First-principles data

reaction MoO2(acac)2* → MoO(acac)2* + O* on Mo(110) precovered with 1.1 acac per nm², 1.75 nm² cell, acac: acetylacetonate; RPBE//rev-vdW-DF2 (remark: the saddle has no imaginary mode on a rigid slab; the search may have missed a lower arrangement of the layer); energy of the activated complex relative to the reactant in the gas phase: -1.87 eV